DFT results

CHGNet 0.3.0 (machine-learned potential) predicts that GaBAs$_{2}$ [R3m] ((10-10) plane strained biaxially by +1%) has an E(ε) − E(0) of 1.195 meV atom⁻¹ and an average in-plane stress (tensile positive) of 0.965 GPa.
r²SCAN predicts that TaGe [F-43m] (remark: without LO-TO splitting) has a highest optical phonon frequency at Γ of 244 cm^-1.
r²SCAN+rVV10 gives WMoSe4 [P21/m] (+2.4% uniaxial strain along [100]) a cell volume per atom of 22 Å³ per atom.
GGA-PBE predicts that HfNbIr$_{2}$O$_{8}$ [C2/m] (under uniaxial strain of -1% in the [001] direction) has a distance from O to its farthest first-shell neighbor of 2.108 Å and an average strain perpendicular to the loading direction of 0.417 %.